DFT-LDA predicts that AlBAs₂ [No. 12] has an electronic DOS in a window of about ±0.2 eV centered on the Fermi energy of 0.118 states/eV per atom. DFT-LDA gives SnGe3 [R3m] an electronic DOS in a window of about ±0.2 eV centered on the Fermi energy of 0.068 states/eV per atom. PW91 predicts that a (001) slab of nickel monoaluminide (NiAl) [No. 59] (film thickness 15.3 Å) has an electronic DOS in a window of about ±0.2 eV centered on the Fermi energy of 0.580 states/eV per atom. DFT (PBEsol) predicts that ordered Ge₁.₅Si₁.₅C [No. 156] has an electronic DOS in a window of about ±0.2 eV centered on the Fermi energy of 0.290 states/eV per atom. DFT (PBEsol) gives a (010) slab of molybdenum diphosphide (MoP₂) [No. 36] (film thickness 22.3 Å) an electronic DOS in a window of about ±0.2 eV centered on the Fermi energy of 0.218 states/eV per atom. rev-vdW-DF2 gives a two-dimensional (2D) nanosheet of CuSnS₂ [No. 99] (5-layer) an electronic DOS in a window of about ±0.2 eV centered on the Fermi energy of 0.325 states/eV per atom. DFT (PBEsol) predicts that a (112̄0) slab of NiAs-type IrSn [No. 194] (film thickness 8.1 Å) (remark: doubtful) has an electronic DOS in a window of about ±0.2 eV centered on the Fermi energy of 0.664 states/eV per atom. DFT (PBE) predicts that a (110) slab of YNbPd [No. 107] (film thickness 9.1 Å) has an electronic DOS in a window of about ±0.2 eV centered on the Fermi energy of 1.070 states/eV per atom. r2SCAN meta-GGA gives a (100) slab of SrAuSi₃ [No. 107] (film thickness 6.6 Å) an electronic DOS in a window of about ±0.2 eV centered on the Fermi energy of 0.451 states/eV per atom. BLYP gives a (100) slab of gallium bismuthide (GaBi) [No. 129] (film thickness 4.7 Å) an electronic DOS in a window of about ±0.2 eV centered on the Fermi energy of 0.262 states/eV per atom. DFT (PBE) predicts that a (110) slab of B2 GaCo (film thickness 4.1 Å) (remark: doubtful) has an electronic DOS in a window of about ±0.2 eV centered on the Fermi energy of 1.645 states/eV per atom. DFT (PBEsol) gives the (001) surface of MoAl12 [Im-3] (3.8 Å film) (remark: doubtful) an electronic DOS in a window of about ±0.2 eV centered on the Fermi energy of 0.689 states/eV per atom.